DFT results

Calculations on calcium nickel nitride (CaNiN) (P4<sub>2</sub>/mmc) with HSE12s (remark: without LO-TO splitting) yield a top optical phonon of 859 cm-1.

Calculations on titanium(IV) phosphide (Ti<sub>3</sub>P<sub>4</sub>) (Pnma) with PET-OMat-S (machine-learned potential) yield a lowest optical phonon at the zone centre (negative if imaginary) of 35.26 cm⁻¹.

With rVV10, we obtain for D022 vanadium trialuminide a density of states within about 0.2 eV of the Fermi level of 0.252 states/eV per atom and a mean Fermi velocity of 1.992 10⁵ m/s.

With PBEsol, we obtain for H4FeO2Br2 (C2/m) a largest spin moment on one atom of 3.366 μB.

With optB86b-vdW+SOC, we obtain for Zr2CrN (R-3m) a density of states within about 0.2 eV of the Fermi level of 1.111 states/eV per atom, a largest spin moment on one atom of 3.217 μB and a largest orbital moment on one atom, in size of 0.027 μB.

With HSE06, we obtain for CaPt3B (P4mm) a density of states within about 0.2 eV of the Fermi level of 0.274 states/eV per atom.

Calculations on thortveitite-type indium pyrosilicate (uniaxial strain ε = -2% along [001]) with PBEsol yield a lowest optical phonon at the zone centre (negative if imaginary) of 104.7 cm⁻¹.

Calculations on GaLi<sub>4</sub>Br<sub>5</sub> (I4/m) with PBEsol yield an energy of formation of -1.4 eV/atom.

Calculations on Bi2O2S (P-3m1) with HSE06 yield a volume of 18 Å³/atom.

Calculations on Ti6Ru2ZnCd3 (I4mm) with r2SCAN yield a density of states within about 0.4 eV of the Fermi level of 0.801 states/eV per atom, a shear modulus (Hill average) of 53.45 GPa, a Young's modulus (Hill average) of 141.4 GPa, a highest zone-centre vibration of the computed cell of 292.6 cm⁻¹, an energy of mixing from Ti3RuZn2 and Ti3RuCd2 in the P4/mmm structure of 34.25 meV/atom and a Poisson's ratio (Hill average) of 0.323.

With PBEsol on HSE06 bands+SOC, we obtain for germanium oxide (GeO<sub>2</sub>) (I4<sub>1</sub>/amd) an electron mobility at 300 K (mean over directions) of 405.5 cm²/(V s), an electron mobility at 300 K (in the basal plane) of 397.2 cm²/(V s) and an electron mobility at 300 K (along c) of 421.9 cm²/(V s).

Calculations on Ni<sub>2</sub>ZnCa<sub>2</sub> (Immm) with HSE06 yield a lowest optical phonon at the zone centre (negative if imaginary) of 93.84 cm⁻¹.

Calculations on Al<sub>5</sub>P<sub>2</sub>As<sub>3</sub> (I-4m2) (pressure: 6 GPa) with r2SCAN yield a change in volume of -6.238 %.

Calculations on strontium monotelluride (SrTe) (Pm-3m) (fixed BaTe cell) with rVV10 (remark: without LO-TO splitting) yield a top optical phonon of 37 cm-1.

Calculations on AgYAl (P63/mmc) with r2SCAN yield a density of states within about 0.2 eV of the Fermi level of 0.513 states/eV per atom.

Calculations on dicobalt silicide (Co<sub>2</sub>Si) (P6<sub>3</sub>/mmc) with HSE06 (remark: without LO-TO splitting) yield a top optical phonon of 429 cm-1.